Within ωB97X-D3(BJ), the gas-phase reaction Si(CH3)3(NHSi(CH3)3) + Si(CH3)(OSiH3)3 → Si(CH3)4 + Si(CH3)3(NHSi(OSiH3)3) (second reactant: a molecular model of a methyl; surface modeled: a low-k organosilicate) is found to have an activation entropy at 298 K and 1 bar (from separated reactants, singlet path) of -270.0 J/(mol K) and a zero-point contribution to the activation enthalpy (from separated reactants, singlet path) of 16.7 kJ/mol.

the protonolysis reaction Pt(CH2CHCH2)2(g) + CH3OH(g) → Pt(CH2CHCH2)(CH3O)(g) + CH3CHCH2(g) was studied in ωB97X-D3(BJ), where its activation entropy at 298 K and 1 bar (from separated reactants, singlet path) equals -155.0 J/(mol K) and its zero-point contribution to the activation enthalpy (from separated reactants, singlet path) equals -7.9 kJ/mol.

Within ωB97X-D3(BJ), the gas-phase reaction Si(CH3)2(N(CH3)2)2 + cyclo[NHSiH2NHSiH2] → Si(CH3)2(N(CH3)2)(NHSiH2NHSiH2N(CH3)2) (second reactant: a molecular model of a silazane ring of two Si; surface modeled: silicon nitride) (remark: a structure keeps a stray imaginary mode) is found to have an activation entropy at 298 K and 1 bar (from separated reactants, singlet path) of -223.6 J/(mol K) and a zero-point contribution to the activation enthalpy (from separated reactants, singlet path) of 14.9 kJ/mol.

Within ωB97X-D3(BJ), the gas-phase reaction Si(CH3)3(N(CH3)2) + cyclo[CH2SiH2CH2SiH2] → Si(CH3)3(CH2SiH2CH2SiH2N(CH3)2) (second reactant: a molecular model of a carbosilane ring of two Si; surface modeled: a low-k organosilicate) is found to have an activation entropy at 298 K and 1 bar (from separated reactants, singlet path) of -221.8 J/(mol K) and a zero-point contribution to the activation enthalpy (from separated reactants, singlet path) of 13.9 kJ/mol.

the gas-phase reaction NH3 + Si(OCH3)(OSiH3)3 → CH3OH + Si(NH2)(OSiH3)3 (second reactant: a molecular model of a methoxy group; surface modeled: silica) was studied in ωB97X-D3(BJ), where its activation entropy at 298 K and 1 bar (from separated reactants, singlet path) equals -198.6 J/(mol K) and its zero-point contribution to the activation enthalpy (from separated reactants, singlet path) equals 15.2 kJ/mol.

the gas-phase reaction MoOF4 + cyclo[OSiH2OSiH2OSiH2OSiH2] → MoO(OSiH2OSiH2OSiH2OSiH2F)F3 (second reactant: a molecular model of a siloxane ring of four Si; surface modeled: silica) was studied in ωB97X-D3(BJ) (ωB97X-V for some structures), where its activation entropy at 298 K and 1 bar (from separated reactants, singlet path) equals -184.3 J/(mol K) and its zero-point contribution to the activation enthalpy (from separated reactants, singlet path) equals 3.4 kJ/mol.

Within ωB97X-D3(BJ), the bimolecular gas-phase exchange WCl6 + SiH(CH3)3 → WHCl5 + SiCl(CH3)3 is found to have an activation entropy at 298 K and 1 bar (from separated reactants, singlet path) of -164.4 J/(mol K) and a zero-point contribution to the activation enthalpy (from separated reactants, singlet path) of 5.0 kJ/mol.

the gas-phase oxidative addition PtCl2(CO)2 + SiH2Cl2 → PtH(SiHCl2)Cl2(CO)2 was studied in ωB97X-D3(BJ), where its activation entropy at 298 K and 1 bar (from separated reactants, singlet path) equals -158.1 J/(mol K) and its zero-point contribution to the activation enthalpy (from separated reactants, singlet path) equals -1.8 kJ/mol.

Within ωB97X-D3(BJ) (ωB97X-V for some structures), the bimolecular gas-phase addition step NH3 + WOF4 → W(NH2)(OH)F4 is found to have an activation entropy at 298 K and 1 bar (from separated reactants, singlet path) of -137.0 J/(mol K) and a zero-point contribution to the activation enthalpy (from separated reactants, singlet path) of -3.4 kJ/mol.

Within ωB97X-D3(BJ), the protonolysis reaction SiHCl3(g) + HI(g) → SiHCl2I(g) + HCl(g) is found to have an activation entropy at 298 K and 1 bar (from separated reactants, singlet path) of -132.8 J/(mol K) and a zero-point contribution to the activation enthalpy (from separated reactants, singlet path) of 0.2 kJ/mol.

Within ωB97X-D3(BJ), SiH3N(CH3)2 + SiH2Cl2 → CH3N(CH3)SiH2SiHCl2 + H2 (silylation, gas phase) is found to have an activation entropy at 298 K and 1 bar (from separated reactants, singlet path) of -173.3 J/(mol K) and a zero-point contribution to the activation enthalpy (from separated reactants, singlet path) of 0.0 kJ/mol.

Within ωB97X-D3(BJ), the gas-phase protolysis Ni(CH2CHCH2)Cp + HCl → NiCpCl + CH3CHCH2 is found to have an activation entropy at 298 K and 1 bar (from separated reactants, singlet path) of -139.8 J/(mol K) and a zero-point contribution to the activation enthalpy (from separated reactants, singlet path) of 2.9 kJ/mol.

Within ωB97X-D3(BJ), the insertion channel of the gas-phase SiCl2 + WOF4 reaction leading to WO(SiCl2F)F3 is found to have an activation entropy at 298 K and 1 bar (from separated reactants, singlet path) of -168.6 J/(mol K) and a zero-point contribution to the activation enthalpy (from separated reactants, singlet path) of 2.3 kJ/mol.

Within ωB97X-D3(BJ), the formation of Ta(N(CH3)2)4(SiH3) and HN(CH3)2 from Ta(N(CH3)2)5 and SiH4 in the gas phase is found to have an activation entropy at 298 K and 1 bar (from separated reactants, singlet path) of -153.5 J/(mol K) and a zero-point contribution to the activation enthalpy (from separated reactants, singlet path) of 4.9 kJ/mol.

Within ωB97X-D3(BJ), the bimolecular gas-phase addition step SiH2Cl2 + WO2Cl2 → WO(SiH2ClO)Cl3 is found to have an activation entropy at 298 K and 1 bar (from separated reactants, singlet path) of -179.8 J/(mol K) and a zero-point contribution to the activation enthalpy (from separated reactants, singlet path) of 3.6 kJ/mol.

the gas-phase ligand exchange WCl6 + AlI3 → WCl5I + AlClI2 was studied in ωB97X-D3(BJ), where its activation entropy at 298 K and 1 bar (from separated reactants, singlet path) equals -173.2 J/(mol K) and its zero-point contribution to the activation enthalpy (from separated reactants, singlet path) equals 3.1 kJ/mol.

the gas-phase reaction Ru(C2H5)Cp(CO) + Si(OOH)(OSiH3)3 → RuH(OOSi(OSiH3)3)(C2H5)Cp(CO) (second reactant: a molecular model of a hydroperoxide; surface modeled: silica) was studied in ωB97X-D3(BJ), where its activation entropy at 298 K and 1 bar (from separated reactants, singlet path) equals -209.1 J/(mol K) and its zero-point contribution to the activation enthalpy (from separated reactants, singlet path) equals -4.0 kJ/mol.

Within ωB97X-D3(BJ), the gas-phase abstraction GeH4 + CH3 → GeH3 + CH4 is found to have an activation entropy at 298 K and 1 bar (from separated reactants, doublet path) of -97.4 J/(mol K) and a zero-point contribution to the activation enthalpy (from separated reactants, doublet path) of 2.3 kJ/mol.

the bimolecular gas-phase exchange NbCl5 + SiH2Cl2 → NbHCl4 + SiHCl3 was studied in ωB97X-D3(BJ), where its activation entropy at 298 K and 1 bar (from separated reactants, singlet path) equals -175.3 J/(mol K) and its zero-point contribution to the activation enthalpy (from separated reactants, singlet path) equals 4.3 kJ/mol.

Within ωB97X-D3(BJ), the gas-phase silylation Al(N(CH3)2)3 + SiH4 → Al(N(CH3)2)2(SiH3) + HN(CH3)2 is found to have an activation entropy at 298 K and 1 bar (from separated reactants, singlet path) of -124.0 J/(mol K) and a zero-point contribution to the activation enthalpy (from separated reactants, singlet path) of -1.3 kJ/mol.

the gas-phase reaction MoO2Br2 + Si(NH2)4 → MoO(NHSi(NH2)3)(OH)Br2 (second reactant: a molecular model of an amino group; surface modeled: silicon nitride) was studied in ωB97X-D3(BJ) (ωB97X-V for some structures) (remark: another of the model's groups binds in the highest saddle, which may lie too low), where its activation entropy at 298 K and 1 bar (from separated reactants, singlet path) equals -185.4 J/(mol K) and its zero-point contribution to the activation enthalpy (from separated reactants, singlet path) equals -4.7 kJ/mol.

the gas-phase reaction MoOF4 + Si(OCH3)(OSiH3)3 → MoO(OSi(OSiH3)3)F3 + CH3F (second reactant: a molecular model of a methoxy group; surface modeled: silica) was studied in ωB97X-D3(BJ), where its activation entropy at 298 K and 1 bar (from separated reactants, singlet path) equals -198.9 J/(mol K) and its zero-point contribution to the activation enthalpy (from separated reactants, singlet path) equals -2.3 kJ/mol.

Within ωB97X-D3(BJ), the gas-phase reaction WF6 + cyclo[CH2SiH2CH2SiH2] → W(CH2SiH2CH2SiH2F)F5 (second reactant: a molecular model of a carbosilane ring of two Si; surface modeled: a low-k organosilicate) is found to have an activation entropy at 298 K and 1 bar (from separated reactants, singlet path) of -173.1 J/(mol K) and a zero-point contribution to the activation enthalpy (from separated reactants, singlet path) of 8.8 kJ/mol.

Within ωB97X-D3(BJ), the gas-phase reaction MoOF4 + cyclo[NHSiH2NHSiH2] → Mo(cyclo[NSiH2NHSiH2])(OH)F4 (second reactant: a molecular model of a silazane ring of two Si; surface modeled: silicon nitride) (remark: a structure keeps a stray imaginary mode) is found to have an activation entropy at 298 K and 1 bar (from separated reactants, singlet path) of -169.3 J/(mol K) and a zero-point contribution to the activation enthalpy (from separated reactants, singlet path) of -5.2 kJ/mol.

Within ωB97X-D3(BJ), the gas-phase silylation MoOCl3 + SiH4 → MoO(SiH3)Cl2 + HCl is found to have an activation entropy at 298 K and 1 bar (from separated reactants, doublet path) of -150.5 J/(mol K) and a zero-point contribution to the activation enthalpy (from separated reactants, doublet path) of -0.9 kJ/mol.

Within ωB97X-D3(BJ), the protonolysis reaction Zn(CH3)2(g) + CH3OH(g) → Zn(CH3O)(CH3)(g) + CH4(g) is found to have an activation entropy at 298 K and 1 bar (from separated reactants, singlet path) of -132.8 J/(mol K) and a zero-point contribution to the activation enthalpy (from separated reactants, singlet path) of -8.1 kJ/mol.

the bimolecular gas-phase addition step N2H4 + WOCl4 → W(NH2NH)(OH)Cl4 was studied in ωB97X-D3(BJ), where its activation entropy at 298 K and 1 bar (from separated reactants, singlet path) equals -184.3 J/(mol K) and its zero-point contribution to the activation enthalpy (from separated reactants, singlet path) equals -1.8 kJ/mol.

the gas-phase reaction CH3C(O)OH + Si(OH)3(Si(OH)3) → SiH(OH)3 + Si(OH)3(OC(O)(CH3)) (second reactant: a molecular model of an oxygen vacancy, which is an Si-Si bond; surface modeled: silica) was studied in ωB97X-D3(BJ), where its activation entropy at 298 K and 1 bar (from separated reactants, singlet path) equals -204.1 J/(mol K) and its zero-point contribution to the activation enthalpy (from separated reactants, singlet path) equals 2.8 kJ/mol.

Within ωB97X-D3(BJ), the gas-phase silylation Mo((CH3)3CN)2(N(CH3)2)2 + SiH4 → Mo((CH3)3CN)2(N(CH3)2)(SiH3) + HN(CH3)2 is found to have an activation entropy at 298 K and 1 bar (from separated reactants, singlet path) of -162.5 J/(mol K) and a zero-point contribution to the activation enthalpy (from separated reactants, singlet path) of 6.4 kJ/mol.

Within ωB97X-D3(BJ), the gas-phase silylation TiF4 + Si2Cl6 → Ti(SiCl3)F3 + SiCl3F is found to have an activation entropy at 298 K and 1 bar (from separated reactants, singlet path) of -177.6 J/(mol K) and a zero-point contribution to the activation enthalpy (from separated reactants, singlet path) of 2.3 kJ/mol.

Within ωB97X-D3(BJ), the gas-phase abstraction Ru(cymene)(chd) + H → Ru(cyclo[CH2CHCHCHCHCH])(cymene) + H2 (chd: 1,3-cyclohexadiene, cymene: p-cymene) is found to have an activation entropy at 298 K and 1 bar (from separated reactants, doublet path) of -101.3 J/(mol K) and a zero-point contribution to the activation enthalpy (from separated reactants, doublet path) of -6.5 kJ/mol.

the gas-phase reaction Ru(C6H6) + Si(OH)(NH2)3 → RuH(OSi(NH2)3)(C6H6) (second reactant: a molecular model of a silanol on nitride; surface modeled: silicon nitride) was studied in ωB97X-D3(BJ) (ωB97X-V for some structures) (remark: another of the model's groups binds in the highest saddle, which may lie too low), where its activation entropy at 298 K and 1 bar (from separated reactants, singlet path) equals -196.2 J/(mol K) and its zero-point contribution to the activation enthalpy (from separated reactants, singlet path) equals -1.4 kJ/mol.